Computed values

crystal & functional & remark & static dielectric constant \\
\hline
glassy HfBaTaOx (Hf:Ba:Ta = 83:12:5) & r2SCAN & a learned potential made the glass & 16.7 \\